rhombohedral barium fluorogermanate (#166)
functional: r2SCAN+rVV10
energy gain upon hole self-trapping: 1.28 eV
hole polaron level depth (ε_pol − E_VBM): 3.44 eV
hole polaron migration barrier: 0.05 eV

RbCaF3 (Pm-3m)
functional: DFT (r2SCAN)
energy gain upon hole self-trapping: 1.91 eV
hole polaron level depth (ε_pol − E_VBM): 4.93 eV
hole polaron migration barrier: 0.22 eV